Simulation summary

r2SCAN predicts that AuHg₂AlSe₄ (space group No. 121) has an average volume per atom of 27 Å3/atom. r2SCAN predicts that TiCuSi (space group P63/mmc) has an average volume per atom of 14 Å3/atom. HISS predicts that CaNi₂GeSi (space group No. 129) has an average volume per atom of 15 Å3/atom. HSE06 gives Th₄N₂Bi₂SO (space group No. 21) (+1.5% isotropic strain within the (100) plane) an average volume per atom of 24 Å3/atom.